Computed values

r2SCAN+rVV10 gives hydroxylated monoclinic HfO2(001), with 7.6 bridging OH per nm², after adsorbing 7.6 HCl per nm² (1.05 nm² cell) a vacuum-level shift ΔE_vac from the unmodified surface, with the slab-interior potential as reference of 1.32 eV.